Cl diffusion along the [1-100] symmetric tilt boundary with a (11-21) boundary plane in hcp Ru was studied in DFT-r2SCAN (remark: this method missed its lab check), where its energy of the segregated solute minus that at its most stable site in bulk Ru equals -1.13 eV.